## hcp Co
PBE results
length of lattice vector a: 2.497 Å
lattice parameter c: 4.035 Å
density: 8.986 g/cm³
average nearest-neighbour interatomic distance: 2.479 Å
shortest interatomic distance d_min: 2.479 Å
measured: a = 2.502, c = 4.061 Å (α, hcp, 298 K), density 8.9 g/cm³ (α, hexagonal)